{"compound": "Nd₃La₅O₁₂", "space_group": "I2₁3, #199", "system": "point defect V_{O}", "method": "r²SCAN, against HSE06's band edges", "remark": "4f levels left out", "oxygen vacancy donor level below the conduction band minimum [eV]": 0.88, "depth of the deepest CTL from the closest band edge [eV]": 2.10, "acceptor CTL w.r.t. VBM [eV]": 4.56}
{"compound": "Li2O", "space_group": "Fm-3m", "system": "O vacancy", "method": "r²SCAN, against HSE06's band edges", "oxygen vacancy donor level below the conduction band minimum [eV]": 2.86, "depth of the deepest CTL from the closest band edge [eV]": 2.86}
{"compound": "LaTaO4", "space_group": "Cmc21", "system": "O vacancy", "method": "r²SCAN, against HSE06's band edges", "oxygen vacancy donor level below the conduction band minimum [eV]": 0.74, "depth of the deepest CTL from the closest band edge [eV]": 0.91}
{"compound": "ordered Hf₀.₅Zr₀.₅O₂", "space_group": "I4̄m2, #119", "system": "point defect V_{O}", "method": "r²SCAN, against HSE06's band edges", "oxygen vacancy donor level below the conduction band minimum [eV]": 1.35, "depth of the deepest CTL from the closest band edge [eV]": 1.99}